First-principles data

formula	symmetry	case	theory	remark	ω_max(Γ) [cm^-1]
magnesium palladium antimonide Mg2Pd3Sb	P-3m1, #164	(0001) biaxial strain, ε_∥ = +2.4%, ε_⊥ = 0	PET-MAD-S 1.6 (machine-learned potential)	without LO-TO splitting	240